Calculated properties

| Compound | Space group | Theory | Calculated density [g/cm3] | Average distance from each atom to its closest neighbor [Å] | a-axis lattice constant [Å] | Unit cell dimension c [Å] | Mean bond length between the Mg site and its 4 nearest neighbours [Å] |
|---|---|---|---|---|---|---|---|
| rhombohedral HgMg4S2Se3 | R3m | HSE06 | 3.905 | 2.516 | 4.163 | 50.90 | 2.529 |